Simulation summary

Compound  Space group  System  Functional  Remark  ΔE relative to the rutile structure [meV atom⁻¹]
MgH2  Pa-3  -  DFT (LDA)  doubtful: it includes the strain energy of another functional's geometry  17.44
fluorite TiO2  Fm-3m, #225  -  DFT (LDA)  -  205.3
GeO2  Pa-3  -  DFT (LDA)  -  189.9
columbite-type SnO2  -  -  DFT (PBEsol)  doubtful: it includes the strain energy of another functional's geometry  14.34
RuO2  I41/amd  -  MACE-MPA-0 (machine-learned potential)  -  179.0
ZnF2  Fm-3m, #225  -  DFT (PBE)  -  140.6
fluorite IrO2  Fm-3m  -  MACE-MPA-0 (machine-learned potential)  -  364.4
rutile MgF2  P4_2/mnm, #136  initial symmetry Pnnm  DFT (PBEsol)  doubtful: it includes the strain energy of another functional's geometry  -0.02
HfO2  P3121  -  SCAN  doubtful: it includes the strain energy of another functional's geometry  358.0